Calculated properties

r2SCAN gives an O atom (bonded to 2 In and 2 Zn; 3.60 Å from the defect) at interstitial H (charge +1; as a hydroxyl; nearest metals In at 2.5 Å, In at 2.7 Å, In at 2.7 Å, Zn at 2.8 Å and Zn at 2.9 Å) in amorphous In-Zn oxide (In:Zn = 1:1) (remark: such values missed their lab check; a learned potential made the glass; includes a lasting rearrangement of the glass) a quadrupole coupling C_Q of ¹⁷O of 3.00 MHz and a field-gradient asymmetry η of 0.47.
r2SCAN with semicore states predicts that an O atom (bonded to 2 In and 2 Zn at 1.95 to 2.52 Å) in non-crystalline In–Ga–Zn oxide with [In]:[Ga]:[Zn] = 4:2:3 (defect-free quenched configuration #4) (remark: such values missed their lab check; a learned potential made the glass) has a quadrupole coupling C_Q of ¹⁷O of 2.54 MHz.
r2SCAN gives an O atom (bonded to 2 In, 1 Ga and 1 Zn; 2.80 Å from the defect) at an O vacancy holding one H (charge -1; as H on metal; the missing O was bonded to 2 In and 2 Zn; nearest metals Zn at 1.9 Å, In at 2.0 Å, In at 2.5 Å, Zn at 2.8 Å and In at 3.5 Å) in amorphous InGaZnO₄ cooled from the melt at 270 K/ps (remark: such values missed their lab check; a learned potential made the glass; metals trap two of the electrons, and in HSE06 such forms are almost never as stable as charge +1; includes a lasting rearrangement of the glass; the sign means little, as η is near 1) a quadrupole coupling C_Q of ¹⁷O of 2.55 MHz and a field-gradient asymmetry η of 0.97.
LAK on r2SCAN geometries predicts that an O atom (bonded to 2 In and 1 Ga at 1.94 to 2.20 Å) in amorphous In-Ga-Zn oxide (In:Ga:Zn = 2:2:1) (defect-free, quenched sample 8) (remark: such values missed their lab check; a learned potential made the glass) has a quadrupole coupling C_Q of ¹⁷O of 4.26 MHz.
LAK on r2SCAN geometries gives an O atom (bonded to 3 In and 1 Zn; 2.89 Å from the defect) at interstitial H (charge -1; as H on metal; nearest metals In at 1.9 Å, In at 2.1 Å, In at 3.6 Å, In at 3.7 Å and In at 3.8 Å) in non-crystalline In-Zn oxide of metal composition In:Zn = 2:1 (remark: such values missed their lab check; a learned potential made the glass; usually not the lowest form at this charge; the sign means little, as η is near 1) a quadrupole coupling C_Q of ¹⁷O of -2.70 MHz.
r2SCAN gives an O atom (bonded to 3 In; 3.98 Å from the defect) at an O vacancy holding one H (charge -1; as H on metal; the missing O was bonded to 2 In and 1 Ga; nearest metals Ga at 1.9 Å, In at 2.2 Å, In at 2.5 Å, In at 3.5 Å and In at 3.7 Å) in non-crystalline In–Ga–Zn oxide with [In]:[Ga]:[Zn] = 3:1:1 (remark: such values missed their lab check; a learned potential made the glass; it may ionize in a larger cell; metals trap two of the electrons, and in HSE06 such forms are almost never as stable as charge +1) a quadrupole coupling C_Q of ¹⁷O of -2.74 MHz and a field-gradient asymmetry η of 0.66.
LAK on r2SCAN geometries gives an O atom (bonded to 1 In, 2 Ga and 1 Zn at 1.86 to 2.25 Å) in non-crystalline In–Ga–Zn oxide with [In]:[Ga]:[Zn] = 2:3:1 (defect-free quenched configuration #1) (remark: such values missed their lab check; a learned potential made the glass) a quadrupole coupling C_Q of ¹⁷O of -1.88 MHz.
LAK on r2SCAN geometries gives an O atom (bonded to 2 In and 1 Zn; 3.66 Å from the defect) at an O vacancy (charge +2; the missing O was bonded to 3 In and 1 Zn; nearest metals Zn at 2.1 Å, In at 2.2 Å, In at 2.3 Å, In at 2.3 Å and Ga at 3.4 Å) in amorphous In-Ga-Zn oxide (In:Ga:Zn = 10:1:1) (remark: such values missed their lab check; a learned potential made the glass) a quadrupole coupling C_Q of ¹⁷O of 4.57 MHz.
r2SCAN with semicore states predicts that an O atom (bonded to 1 In and 3 Zn at 1.97 to 2.25 Å) in non-crystalline In–Ga–Zn oxide with [In]:[Ga]:[Zn] = 1:1:2 (defect-free quenched configuration #3) (remark: such values missed their lab check; a learned potential made the glass) has a quadrupole coupling C_Q of ¹⁷O of -4.62 MHz.
HSE06 on r2SCAN geometries predicts that an O atom (bonded to 1 In and 2 Ga; 2.96 Å from the defect) at an O vacancy holding one H (charge -1; as H on metal; the missing O was bonded to 1 In and 2 Ga; nearest metals Ga at 1.7 Å, In at 1.8 Å, Ga at 2.3 Å, Ga at 3.2 Å and Ga at 3.3 Å) in non-crystalline In–Ga–Zn oxide with [In]:[Ga]:[Zn] = 1:4:1 (remark: such values missed their lab check; a learned potential made the glass; metals trap two of the electrons, and in HSE06 such forms are almost never as stable as charge +1) has a quadrupole coupling C_Q of ¹⁷O of 5.74 MHz.
HSE06 on r2SCAN geometries predicts that an O atom (bonded to 1 In, 1 Ga and 1 Zn at 1.84 to 2.05 Å) in non-crystalline In–Ga–Zn oxide with [In]:[Ga]:[Zn] = 1:2:1 (defect-free quenched configuration #2) (remark: such values missed their lab check; a learned potential made the glass) has a quadrupole coupling C_Q of ¹⁷O of 5.76 MHz.
LAK on r2SCAN geometries predicts that an O atom (bonded to 4 In; 3.49 Å from the defect) at interstitial H (charge +1; as a hydroxyl; nearest metals Ga at 2.4 Å, In at 2.5 Å, Ga at 2.5 Å, In at 2.5 Å and In at 2.6 Å) in non-crystalline In-Ga oxide of metal composition In:Ga = 3:1 (remark: such values missed their lab check; a learned potential made the glass; the structure isn't a minimum in HSE06) has a quadrupole coupling C_Q of ¹⁷O of 1.73 MHz.
r2SCAN predicts that an O atom (bonded to 1 In, 1 Ga and 2 Zn at 1.87 to 2.45 Å) in amorphous In-Ga-Zn oxide (In:Ga:Zn = 2:1:3) (defect-free, quenched sample 2) (remark: such values missed their lab check; a learned potential made the glass; the sign means little, as η is near 1) has a quadrupole coupling C_Q of ¹⁷O of -4.40 MHz and a field-gradient asymmetry η of 0.96.
r2SCAN predicts that an O atom (bonded to 2 In and 1 Zn; 3.02 Å from the defect) at an O vacancy holding two H (charge +2; as one H on metal and a hydroxyl; the missing O was bonded to 4 In and 1 Zn; nearest metals Zn at 2.0 Å, In at 2.3 Å, In at 2.6 Å, In at 2.7 Å and In at 2.8 Å) in non-crystalline In-Zn oxide of metal composition In:Zn = 5:1 (remark: such values missed their lab check; a learned potential made the glass) has a quadrupole coupling C_Q of ¹⁷O of 4.95 MHz and a field-gradient asymmetry η of 0.46.
LAK on r2SCAN geometries predicts that an O atom (bonded to 1 In and 3 Zn; 3.86 Å from the defect) at an O vacancy holding two H (charge +2; as one H on metal and a hydroxyl; the missing O was bonded to 3 In; nearest metals In at 2.1 Å, In at 2.2 Å, In at 2.9 Å, Zn at 3.5 Å and In at 3.6 Å) in amorphous In-Zn oxide (In:Zn = 1:5) (remark: such values missed their lab check; a learned potential made the glass) has a quadrupole coupling C_Q of ¹⁷O of 1.49 MHz.
LAK on r2SCAN geometries predicts that an O atom (bonded to 1 Ga and 2 Zn; 3.47 Å from the defect) at interstitial H (charge +1; as a hydroxyl; nearest metals Zn at 2.2 Å, Zn at 2.4 Å, Zn at 2.4 Å, Ga at 2.6 Å and Zn at 2.8 Å) in amorphous In-Ga-Zn oxide (In:Ga:Zn = 1:3:6) (remark: such values missed their lab check; a learned potential made the glass; includes a lasting rearrangement of the glass) has a quadrupole coupling C_Q of ¹⁷O of 5.06 MHz.
r2SCAN with semicore states gives an O atom (bonded to 2 In and 1 Ga at 1.83 to 2.43 Å) in amorphous In-Ga-Zn oxide (In:Ga:Zn = 3:1:2) (defect-free, quenched sample 3) (remark: such values missed their lab check; a learned potential made the glass) a quadrupole coupling C_Q of ¹⁷O of 6.14 MHz.
HSE06 on r2SCAN geometries predicts that an O atom (bonded to 1 In and 2 Ga; 3.97 Å from the defect) at interstitial H (charge +1; as a hydroxyl; nearest metals Ga at 2.4 Å, Zn at 2.6 Å, In at 2.6 Å, Ga at 2.7 Å and Zn at 2.9 Å) in non-crystalline In–Ga–Zn oxide with [In]:[Ga]:[Zn] = 1:3:2 (remark: such values missed their lab check; a learned potential made the glass) has a quadrupole coupling C_Q of ¹⁷O of 4.83 MHz.
LAK on r2SCAN geometries gives an O atom (bonded to 3 In and 1 Zn at 2.01 to 2.23 Å) in amorphous In-Ga-Zn oxide (In:Ga:Zn = 2:1:1) (defect-free, quenched sample 7) (remark: such values missed their lab check; a learned potential made the glass) a quadrupole coupling C_Q of ¹⁷O of -1.68 MHz.
HSE06 on r2SCAN geometries gives an O atom (bonded to 3 Ga; 3.93 Å from the defect) at an O vacancy holding two H (charge +2; as one H on metal and a hydroxyl; the missing O was bonded to 2 Ga and 2 Zn; nearest metals Ga at 1.8 Å, Zn at 2.2 Å, Ga at 2.3 Å, Zn at 2.5 Å and Ga at 3.2 Å) in non-crystalline Ga-Zn oxide of metal composition Ga:Zn = 5:1 (remark: such values missed their lab check; a learned potential made the glass) a quadrupole coupling C_Q of ¹⁷O of 4.54 MHz.
LAK on r2SCAN geometries gives an O atom (bonded to 3 In and 1 Ga; 3.82 Å from the defect) at an O vacancy (charge +2; the missing O was bonded to 3 In and 1 Zn; nearest metals In at 2.4 Å, In at 2.4 Å, In at 2.5 Å, Zn at 2.5 Å and Zn at 3.2 Å) in amorphous In-Ga-Zn oxide (In:Ga:Zn = 4:1:1) (remark: such values missed their lab check; a learned potential made the glass) a quadrupole coupling C_Q of ¹⁷O of 2.08 MHz.
HSE06 on r2SCAN geometries predicts that an O atom (bonded to 3 Ga; 3.10 Å from the defect) at interstitial H (charge +1; as a hydroxyl; nearest metals Ga at 2.5 Å, Ga at 2.6 Å, In at 2.7 Å, Ga at 2.7 Å and In at 2.9 Å) in non-crystalline In-Ga oxide of metal composition In:Ga = 1:2 (remark: such values missed their lab check; a learned potential made the glass; includes a lasting rearrangement of the glass) has a quadrupole coupling C_Q of ¹⁷O of 5.99 MHz.
LAK on r2SCAN geometries predicts that an O atom (bonded to 4 In; 3.48 Å from the defect) at an O vacancy holding one H (charge -1; as H on metal; the missing O was bonded to 1 In, 1 Ga and 1 Zn; nearest metals Ga at 1.8 Å, Zn at 2.1 Å, In at 2.7 Å, In at 3.0 Å and Zn at 3.0 Å) in amorphous In-Ga-Zn oxide (In:Ga:Zn = 5:1:6) (remark: such values missed their lab check; a learned potential made the glass; it may ionize in a larger cell; metals trap two of the electrons, and in HSE06 such forms are almost never as stable as charge +1; includes a lasting rearrangement of the glass) has a quadrupole coupling C_Q of ¹⁷O of 4.23 MHz.
r2SCAN gives an O atom (bonded to 1 In and 2 Ga; 2.27 Å from the defect) at interstitial H (charge +1; as a hydroxyl; nearest metals Ga at 2.5 Å, Ga at 2.5 Å, Ga at 2.7 Å, Ga at 2.8 Å and Ga at 3.1 Å) in non-crystalline In-Ga oxide of metal composition In:Ga = 1:5 (remark: such values missed their lab check; a learned potential made the glass) a quadrupole coupling C_Q of ¹⁷O of 4.78 MHz and a field-gradient asymmetry η of 0.50.